With HSE06 on r2SCAN geometries, we obtain for a Ga atom (neighbours O at 1.83, 1.85, 1.88 and 1.90 Å; nearest metal In at 3.02 Å; 4.47 Å from the defect) at an O vacancy (charge +1; the missing O was bonded to 2 In and 2 Ga; nearest metals In at 2.0 Å, Ga at 2.1 Å, Ga at 2.3 Å, In at 2.6 Å and Zn at 2.9 Å) in amorphous InGaZnO4 (remark: a learned potential made the glass; it may ionize in a larger cell; this form is never the stable one in HSE06) a s-orbital spin population in the atom's PAW sphere of 0.008 electrons, a np↑ − np↓ within the atomic PAW sphere of 0.008 electrons and a d-orbital spin population in the atom's PAW sphere of 0.002 electrons.